Calculated properties

## GaSb in Fm-3m
AM05 results
DOS within ~0.2 eV of E_F: 0.548 states/eV per atom
Fermi velocity averaged over the Fermi surface: 11.76 10⁵ m/s